Compound  Space group  System  Theory  Result
CaLa2ThN4  I4/mmm  Ce substituting for Th, 1 in 4  r2SCAN+rVV10+SOC  ΔE_sub 0.58 eV
VRu3  P63/mmc  (10-10) surface, 14.0 Å film  HSE06 hybrid DFT  average DOS within approximately ±0.2 eV of the Fermi level 0.860 states/eV per atom
cubic SnNiIn  #216  Cu_Ni, 1-in-8 replacement  DFT-LDA  average DOS within approximately ±0.4 eV of the Fermi level 0.384 states/eV per atom
monoclinic Sn2Si5C  #8  (010) surface, film 9.6 angstroms in thickness  r2SCAN meta-GGA  work function Φ 4.87 eV